Formula, Space group, Case, Method, Remark, Smallest-magnitude principal component of the indium-115 hyperfine interaction [MHz], ¹¹⁵In A-tensor principal component (middle in magnitude) [MHz], Largest-magnitude principal value of the ¹¹⁵In hyperfine tensor [MHz]
bixbyite In₂O₃, -, "substitutional Na impurity at the In site, charge -1, spin 1/2, on the In site with 6 O at a mean 2.18 Å, about C1 symmetry, nucleus: In with 6 O at 2.13 to 2.25 Å, 2.22 Å from the atom with the most spin", HSE, this charge is never the stable one; the isotropic part lacks core polarization, -68.1, -69.9, -76.5
ZnGaInO₄, #10, "complex formed by Ga on the Zn site and an In-site vacancy, Ga and Zn ordered in rows, charge -1, spin 1/2, on the In site with 6 O at a mean 2.19 Å, about Cs symmetry, nucleus: In with 6 O at 2.11 to 2.29 Å, 3.97 Å from the atom with the most spin, mean of 2 alike", HSE, the isotropic part lacks core polarization, -2.38, -3.09, -3.16